Computed values

interstitial B at the coincidence interface of tetragonal MoSi2(110) with O-terminated α-quartz SiO2(0001), most stable site, one solute atom per 1.59 nm², matched at 9:7 surface cells, rotated by 19°, SiO2 strained by 4.4% and 4% | r2SCAN (remark: an idealized interface, with no sites tried inside the SiO2; the partner has distorted) | shortest B-Si distance from the solute: 1.94 Å | shortest B-Mo distance from the solute: 2.03 Å | Bader charge of the B solute: -1.16 e | Voronoi volume of the B solute: 11.8 Å³